Calculated properties

CaSb2F12, neutral vacant fluorine site (site 1 of 6) in a sheet, pure-element reservoirs, 30-atom supercell by LDA (remark: doubtful: it includes the strain energy of another functional's geometry) -> energy of formation 3.40 eV
CrCo3 (P63/mmc), neutral Co-on-Cr antisite, 24-atom cell, Co-rich by r2SCAN (remark: doubtful) -> energy of formation -4.42 eV
tetragonal ordered Mg3In0.5Al0.5 (P4/mmm), neutral vacant indium site, pure-element reservoirs, 32-atom supercell by PET-OMAD-S (machine-learned potential) -> energy of formation 1.21 eV
rhombohedral IrLiNa2Cl6 (R3), neutral vacant chlorine site (site 1 of 2), pure-element reservoirs, 40-atom supercell by PET-OMat-S (machine-learned potential) -> energy of formation 2.94 eV